r2SCAN predicts that Tc on Si's site in 4H-SiC in P63mc (in its lowest form at each charge) (remark: not checked against measurements) has a min eig(P_ij), elastic dipole tensor, q = +1, E_F − E_VBM = 0 (positive for expansion) of 3.2 eV, a middle eigenvalue of the elastic dipole tensor, charge state +1, E_F at the valence band maximum (positive for lattice expansion) of 10.0 eV and a most positive principal value of the elastic dipole tensor for charge state +1, Fermi level pinned at the VBM (positive for an expansive defect) of 10.0 eV.
ωB97M-V//ωB97X-D3(BJ) gives the gas-phase dissociation AsH(OMe)⁻ → AsH + OCH3⁻ (remark: not checked against measurements) a fragmentation energy at 0 K of 2.31 eV.